Simulation summary

Q: What does PBEsol give for a neutral vacant silicon site (site 2 of 6) in ordered TiTa0.5Nb0.5Si4 in Cm, No. 8 (24-atom supercell)?
A: The density of states within about 0.4 eV of the Fermi energy is 0.305 states/eV per atom.

Q: What does PBEsol give for GaScAl2O6 in R3, No. 146 (remark: doubtful: it includes the strain energy of another functional's geometry)?
A: The formation energy referenced to the R3 phases of GaAl3O6 and GaSc3O6 is 32.07 meV/atom.